PET-OMat-S (machine-learned potential) run on tetragonal Ag2NaBN2 (No. 139) finished: volume per atom = 14.7 Å^3/atom